[r2SCAN+rVV10 with HSE06 band edges] orthorhombic ordered CdTe0.75Se0.25 in Pmm2, No. 25: p-type limit of E_F − E_V = -0.23 eV, n-type pinning energy below the conduction band minimum = -0.48 eV
[r2SCAN meta-GGA] η-trimanganese dinitride, dilute O at the N position (ON) (remark: with a chemical potential of -1.41 eV for the replaced atom): enthalpy of solution from the pure element = -3.35 eV